Simulation summary

GaNF (space group C2/m); HSE06 (remark: doubtful); hole mass (harmonic mean over directions): 2.324 m_e
CaFeNiSi2 (space group F222, No. 22); r2SCAN+rVV10; density of states within about 0.4 eV of the Fermi level: 0.497 states/eV per atom; energy relative to the I-4m2 order: -0.885 meV/atom
SrNiCoSn2 (space group P4/nmm); r²SCAN; calculated band gap: 0.00 eV
Zr2Ta3Cr (space group R-3m, No. 166), uniaxial strain ∥ [1-100]: +1.2%; PET-OMAD-S (machine-learned potential); energy relative to the unstrained cell: 0.771 meV/atom; uniaxial stress, positive in tension: 1.115 GPa